Simulation summary

1. PdSnS2 (R-3m): WC (remark: without LO-TO splitting) highest Γ-point phonon frequency 229 cm-1
2. ScAlPAs (P-4m2): PET-OMAD-S (machine-learned potential) (remark: without LO-TO splitting) highest Γ-point phonon frequency 407 cm-1